Calculated properties

Q: What does HSE06 on r2SCAN geometries give for a Zn atom (bonded to 5 O; 3.65 Å from the defect) at an O vacancy (charge +2; the missing O was bonded to 4 In; nearest metals In at 2.3 Å, In at 2.4 Å, In at 2.5 Å, In at 2.6 Å and Ga at 3.5 Å) in amorphous In-Ga-Zn oxide (In:Ga:Zn = 3:1:2) (remark: such values missed their lab check; a learned potential made the glass)?
A: The ⁶⁷Zn quadrupolar coupling constant C_Q is 18.7 MHz.